Within r²SCAN+U shifted to the HSE06 gap, La$_2$CoAlO$_6$ in R-3 is found to have a refractive index at 589 nm (across c) of 2.22 and a refractive index at 589 nm (along c) of 2.20.